Crystal	Space group	System	Functional	Remark	Result	observed
MgNi2Cu3(0001) slab	No. 166	6.3 Å slab	MACE-MPA-0 (machine-learned potential)	-	surface energy σ 1.03 J m-2	-
Ta5W6Mo	Immm	-	r2SCAN meta-GGA	-	near-Fermi-level density of states (DOS, window half-width ≈ 0.4 eV) 0.594 states/eV per atom	-
AlBP2	Pmn21	(100) surface, 5.2 Å film	r2SCAN+D3(BJ)	-	surface energy σ 1.08 J m-2	-
MnNi3Te3Se	No. 160	-	MACE-MPA-0 (machine-learned potential)	-	ΔE_f -0.23 eV/atom	-
double perovskite MgLa2GeO6	-	Sb_Mg, 1/7 substitution	r2SCAN meta-GGA	-	net spin magnetisation per cell 1 μ_B; largest atomic spin magnetic moment 0.147 μ_B	-
Ag2Cr2SiS6(010) slab	No. 12	5.1 Å slab	PBEsol+DMFT	not the ground state	max. long-lived d moment (PM state) 3.263 μ_B; maximum instantaneous local moment of a d shell 3.479 μ_B	-
wurtz-stannite copper zinc silicon sulfide	-	-	M06	-	computed maximum bandgap in the neighbourhood of the Fermi energy 3.347 eV; computed energy gap between occupied and unoccupied states 3.347 eV	optical gap = 3.25 eV (orthorhombic wurtz-stannite, optical band edge)
ScTiTaO6	No. 102	-	DFT (PBEsol)	-	static dielectric constant κ 59.2	-